Computed values

## Hg2Ag2P2Se5S3 (P1)
r2SCAN meta-GGA results
ΔEf: -0.2 eV atom⁻¹